DFT results

| formula | symmetry | system | theory | remark | result |
|---|---|---|---|---|---|
| CdZnO2 (010) surface | Cmc21 | 6.3 Å slab | PBEsol | - | E_surf 1.09 J/m^2 |
| rocksaline MgMoN2 | - | point defect Ti_Mo, 1 in every 8 substituted | HSE06 | - | calculated widest gap in the density of states around EF 0.336 eV; calculated occupied-unoccupied gap 0.000 eV |
| UPd2Al3 | P6/mmm, No. 191 | neutral Pd-on-U antisite defect, 36-atom cell | LDA | not the ground state | electronic density of states near the Fermi level (within about 0.4 eV) 1.283 states/eV per atom; degree of spin polarisation around EF 57.60 %; net spin magnetisation per cell 10.37 Bohr magnetons; maximum site-projected spin moment 1.916 Bohr magnetons |
| HfTi3C2N2 | R3m | - | r2SCAN | - | cell volume per atom 10.4 Å^3/atom |
| NbW4S8Se2 | Cm | neutral point defect W_Se (site 1 of 2), supercell of 30 atoms | HSE06 | doubtful: the average over energy may be far from the value at the Fermi level itself, and can even change the other way | electronic density of states near the Fermi level (within about 0.4 eV) 0.144 states/eV per atom |
| La2YNi (110) surface | P4mm | 9.8 Å slab | PBEsol | - | E_surf 0.85 J/m^2 |
| CsMg4As3 | P4/mmm | neutral Cs interstitial, 32-atom cell | r2SCAN | - | largest displacement of a host atom 1.506 Å |
| KYSiS4 | P21 | Ga substituting for Si, 1 in 4 | LDA | - | calculated widest gap in the density of states around EF 2.369 eV; calculated occupied-unoccupied gap 0.000 eV |
| W3Ge | Pm-3n | neutral point defect W_Ge, supercell of 32 atoms | rev-vdW-DF2 | - | electronic density of states near the Fermi level (within about 0.4 eV) 0.525 states/eV per atom |
| θ-aluminum oxide | C2/m | point defect Ge_O (site 2 of 3), 1 in every 36 substituted | r2SCAN+D3(BJ)-ATM | - | net spin magnetisation per cell 2 Bohr magnetons; maximum site-projected spin moment 0.544 Bohr magnetons |
| BaTa2O6 (barium metatantalate) | C2/m | point defect Nb_Ta, 1 in every 12 substituted | PBEsol | doubtful: the cell isn't fully relaxed | substitutional energy 0.53 eV |
| Ag14GaGe | Amm2 | neutral point defect N_i, 32-atom supercell, elemental reference states | PBEsol | - | formation enthalpy 1.98 eV |
| La2Pd2Cu | Immm | - | r2SCAN | - | ΔEf -0.63 eV/atom |
| Ni7B3 | P63mc | neutral point defect C_i, 40-atom supercell, Ni-rich conditions | HSE06 | doubtful: it includes the strain energy of another functional's geometry | formation enthalpy 2.04 eV |
| CaMgZn2Al (100) surface | I-4m2 | 6.3 Å slab | MVS | - | electronic density of states near the Fermi level (within about 0.2 eV) 0.477 states/eV per atom |
| CoOsF6 (11-20) surface | R-3 | 7.8 Å slab | r2SCAN | - | maximum site-projected spin moment 2.722 Bohr magnetons |